Calculated properties

[hybrid DFT (HSE06)] Ga vacancy near the SiO2/Al0.25Ga0.75N interface, polar faces, 5.8 Å deep in Al0.25Ga0.75N, measured from interface 1 (metal-polar (0001) face of Al0.25Ga0.75N against SiO2), 4 N neighbours (remark: one site in one model; a metastable level; the defect moves or rebonds away from this site; includes a wider rearrangement of the stack; not converged with the cell's size; an unsure charge correction; a broken-symmetry spin state; this method missed its lab check): transition level above valence band of Al0.25Ga0.75N (+3/+1) = 1.04 eV
[DFT (r2SCAN)] nitrogen on the oxygen site near the Al2O3/Al0.25Ga0.75N(0001) interface, 0.7 Å into amorphous Al2O3 from interface 1, Ga face (0001) of Al0.25Ga0.75N against Al2O3, site bonded to 2 Al + 1 Ga (remark: one site in one model; the glass itself may hold the carrier; the same calculation in HSE06 missed its lab check): transition level above valence band of Al0.25Ga0.75N (+2/+1) = 0.04 eV, transition level above valence band of Al0.25Ga0.75N (+1/0) = 0.61 eV